Simulation summary

Mn4CuAgGa2 [Pm] (on the lattice of V4CuAgGa2) was studied in DFT (r2SCAN), where its net magnetization equals 1.8 μB per atom.
Mn2CoSi [I4/mmm, tetragonal] was studied in DFT (PBEsol) (remark: doubtful), where its net magnetization equals 0.8 μB per atom.
NiNb2O6 [P-421m, tetragonal] was studied in hybrid DFT (HSE06), where its net magnetization equals 0.2 μB per atom.
Mn2IrIn [F-43m, cubic] (lattice parameters set to Mn2CoIn values) was studied in LDA (VWN), where its net magnetization equals 0.5 μB per atom.
WCo4 [I4/m, tetragonal] was studied in r2SCAN+SOC, where its net magnetization equals 1.1 μB per atom.
CoCu6 [R-3m] was studied in vdW-DF2, where its net magnetization equals 0.2 μB per atom.
MnBi2O6 [P-31m, trigonal] was studied in r2SCAN+rVV10, where its net magnetization equals 0.3 μB per atom.
Within DFT (PBEsol), CrCu3 [I4/mmm, tetragonal] (remark: not the ground state) is found to have a net magnetization of 1.0 μB per atom.
Within LAK, ScNiCr2O6 [R3, rhombohedral] (remark: not the ground state) is found to have a net magnetization of 0.7 μB per atom.
Pd2PtNi3 [R-3m] (on the lattice of Co2PtNi3) was studied in DFT (PBEsol), where its net magnetization equals 0.5 μB per atom.
Within HSE12, Co4FePtNi12 [P-1, triclinic] ([100] axis strained uniaxially by +1%) is found to have a net magnetization of 1.2 μB per atom.
ScNbMnFe [F-43m, cubic] was studied in DFT (PBEsol), where its net magnetization equals 0.1 μB per atom.